nickel platinum oxide Ni5PtO8 [P4332, no. 212]; r²SCAN; crystallographic density Dx: 7.23 g cm⁻³; cohesive energy Ec: 4.72 eV per atom
alpha-mercuric iodide (111) [P42/nmc, no. 137]; r2SCAN+rVV10; γ_surf: 0.22 J m-2
CaSi(BO3)2 [R-3, no. 148]; r²SCAN; ΔEf: -2.90 eV per atom
As2S9 [R32, no. 155]; HSE; computed band gap Eg: 3.06 eV